Simulation summary

1. TaRu₅Si₄ (tantalum ruthenium silicide) (space group P4/mmm): PET-OMat-S (machine-learned potential) (remark: without LO-TO splitting) highest Γ-point phonon frequency 447 cm-1